Simulation summary

## orthorhombic BaHfTe₃ (barium hafnium telluride) [Pnma]
DFT-PBEsol results
min. optical phonon freq. at Γ (imag. as negative): -40.92 cm^-1

## cubic Na₂Cd₃S₄ (sodium cadmium sulfide) [P4̄3m], Pt_Na center (site 2 of 2), 1 out of 8
DFT-PBEsol results
net spin magnetic moment per cell: 1.058 Bohr magnetons
maximum site-projected spin moment: 0.526 Bohr magnetons

## trigonal Ga₃AlN₃As [P3m1], neutral Nᵢ center, 48 atoms/cell
DFT-PBE results
electronic DOS in a window of about ±0.4 eV centered on the Fermi energy: 0.116 states/eV per atom

## In3Ga2Al3N8 [Cm]
DFT-PBEsol results
conduction-band effective mass: 0.14 m0

## ScGaAl2O6 [R3], neutral Ga vacancy, 40-atom cell, from the pure elements
rSCAN results
remark: doubtful: it includes the strain energy of another functional's geometry
defect formation energy: 9.36 eV

## tetragonal intermetallic TaWCo₆ [P4/mmm], neutral W_Co center (next to 8 Co and 4 W), in-plane strain: -3.6% biaxial, plane: (001), cell size: 32 atoms, μi = μi(pure element)
DFT-PBEsol results
defect formation energy: 2.11 eV

## Sc4CdPb [P-6m2], (11-20) surface, 10.0 Å film
DFT-PBEsol results
electronic DOS in a window of about ±0.2 eV centered on the Fermi energy: 1.431 states/eV per atom

## rock-salt SnTe [Fm3̄m], neutral Sn_Te center, 32 atoms/cell
DFT (LDA) results
calculated E_LUMO − E_HOMO: 0.000 eV